reaction dmbd* + O* → CH3C(CH)C(CH2)CH3* + OH* on Ru(0001), dmbd: 2,3-dimethylbutadiene
functional: r2SCAN+rVV10//rev-vdW-DF2
remark: not checked against measurements
reaction energy (each species adsorbed separately): 0.34 eV

NH<sub>3</sub>* → NH<sub>2</sub>* + H* on Mo(110) precovered with 2.7 CH<sub>2</sub>CHCH<sub>2</sub>/nm², A = 1.12 nm²
functional: optB88-vdW//rev-vdW-DF2
remark: not checked against measurements
reaction energy (each species adsorbed separately): -0.96 eV